Within MS1, Ti2SiC (P4/mmm) (-0.5% uniaxial strain along [100]) is found to have a density of states N(E) averaged over approximately EF ± 0.2 eV of 0.149 states/eV per atom, an E_strain of 0.289 meV/atom and a σ (uniaxial, tension positive) of -1.255 GPa.
SbRh₃ (Pm3̄m, no. 221) ((001)-plane biaxial strain: +2.4%, cell clamped out of plane) was studied in DFT (LDA), where its density of states N(E) averaged over approximately EF ± 0.2 eV equals 0.646 states/eV per atom, its mean carrier speed at the Fermi energy equals 3.105 10⁵ m/s, its E_strain equals 26.79 meV/atom and its mean in-plane normal stress in the tension-positive convention equals 11.12 GPa.
Within DFT (r2SCAN), BaPdAsO₆ (P312, no. 149) is found to have a crystallographic density Dx of 5.324 g/cm^3, an average distance from each atom to its closest neighbor of 1.944 angstrom, a cell parameter a of 5.058 angstrom, a c lattice constant of 5.836 angstrom and a mean bond length between the As site and its 6 nearest neighbours of 1.836 angstrom.
Within MS-PBEl, SrMgLa₂ (Fm3̄m, no. 225) is found to have a ΔHf of 0.13 eV atom⁻¹.
Within MEAM (force field), Pt₂Cu₃ (R3̄m, no. 166) (-1.2% biaxial strain parallel to (0001)) is found to have an E_strain of 3.972 meV/atom and a mean in-plane normal stress in the tension-positive convention of -4.061 GPa.
CuNCO (P21/m) was studied in rev-vdW-DF2, where its ΔHf equals -0.36 eV atom⁻¹.
Within DFT-PBEsol, Ca2SeTe (R3m) is found to have a computed direct gap Eg,dir of 2.540 eV.
Ag₂TlBSe₄ (I4̄, no. 82) was studied in HSEsol, where its computed direct gap Eg,dir equals 0.954 eV.
Within DFT (r2SCAN), Rb2PdHg2Cl8 (C2/m) is found to have a static dielectric constant κ of 7.6.
ordered Cs₀.₅Na₀.₅MgSb₀.₂₅As₀.₇₅ (I4mm, no. 107) (-1.2% biaxial strain parallel to (001)) was studied in hybrid DFT (HSE06), where its computed Eg equals 1.47 eV.
ZnSnSSe (Cm) was studied in DFT-PBEsol, where its ΔHf equals -0.44 eV atom⁻¹.
NaAg4Cl5 (I4/mmm) (+1.5% uniaxial strain along [001]) was studied in hybrid DFT (HSE06) (remark: without LO-TO splitting), where its highest Γ-point phonon frequency equals 181 1/cm.
La2PtAu (R-3m) was studied in DFT-PBEsol, where its bulk modulus B equals 71 GPa.
ScAgSe₂ (P3̄m1, no. 164) (under 2 GPa pressure) was studied in PBE0, where its computed Eg equals 1.86 eV.
Within DFT (r2SCAN), K₄H₃Br (Pmmm, no. 47) (remark: doubtful) is found to have a hole effective mass (harmonic mean over directions) of 3.393 m0.
Within DFT-PBEsol, Ba₂LaNbO₆ (C2/m, no. 12) (under uniaxial strain of -1% in the [100] direction) is found to have a lowest zone-center optical phonon frequency (negative if imaginary) of 65.19 1/cm.
Within DFT (LDA), BaSrMgAs₂ (Cmc2₁, no. 36) is found to have a computed Eg of 0.88 eV.
PbRuTeO₆ (P312, no. 149) (under 2.5 GPa pressure) was studied in DFT (LDA), where its largest local spin magnetic moment μ_spin equals 1.037 μ_B.
Within DFT (LDA), ordered Mg₀.₂₅Cd₀.₇₅Se₀.₂₅S₀.₇₅ (R3m, no. 160) is found to have a direction-averaged optical dielectric constant of 6.048 and a direction-averaged n(0) of 2.459.
Within DFT-PBEsol, Cu2CdSnTe4 (I-42m) is found to have a ΔHf of -0.17 eV atom⁻¹.
ScTaO₄ (scandium orthotantalate) (P2₁/c, no. 14) was studied in vdW-DF3-opt1, where its computed Eg equals 2.69 eV.
Zr₃TaC₂N₂ (R3̄m, no. 166) ((0001)-plane biaxial strain: +3%, cell clamped out of plane) was studied in DFT-PBEsol, where its lowest zone-center optical phonon frequency (negative if imaginary) equals 103.4 1/cm.
ZrFeRhGa (F4̄3m, no. 216) (under 12 GPa pressure) was studied in DFT (LDA), where its mean atomic volume equals 13.3 A^3/atom.
Within hybrid DFT (HSE06), α-TiPt (under uniaxial strain of +3% in the [001] direction) (remark: without LO-TO splitting) is found to have a highest Γ-point phonon frequency of 263 1/cm.
Within DFT-PBEsol, BeCd₂O₃ (Imm2, no. 44) is found to have an effective mass of electrons of 0.14 m0.
Within DFT-PBEsol, ordered PbSnS₁.₅Se₀.₅ (Pm, no. 6) is found to have a ΔHf of -0.50 eV atom⁻¹.
TiAs₂O₆F₂ (P3̄, no. 147) was studied in HSE06+D3(BJ), where its mean atomic volume equals 13.9 A^3/atom.
Within hybrid DFT (HSE06), PtGe₂ (platinum digermanide) (Pnnm, no. 58) is found to have a lowest zone-center optical phonon frequency (negative if imaginary) of 74.86 1/cm.
Pd₂GaAl₂ (P3̄m1, no. 164) was studied in DFT (r2SCAN), where its density of states N(E) averaged over approximately EF ± 0.2 eV equals 0.218 states/eV per atom, its orientationally averaged unscreened plasma frequency equals 5.927 eV, its Drude ħω_p (ab-plane component) equals 6.478 eV, its c-axis unscreened plasma energy equals 4.635 eV, its mean ρ0 × λ over crystal directions equals 14.60 10⁻¹⁶ Ω m² and its (ρλ)_ab equals 12.37 10⁻¹⁶ Ω m².
rock salt tin monoarsenide (under 2 GPa pressure) was studied in PBEsol+SOC, where its density of states N(E) averaged over approximately EF ± 0.2 eV equals 0.308 states/eV per atom and its mean carrier speed at the Fermi energy equals 15.21 10⁵ m/s.
MgV2S6 (C2/m) was studied in DFT-PBEsol, where its computed Eg equals 0.65 eV.
Within r2SCAN+D3(BJ)-ATM, La₂Si₂O₇ (lanthanum pyrosilicate) (C2/m, no. 12) (in the La₂Ti₂O₇ lattice) is found to have a static dielectric constant κ of 16.1.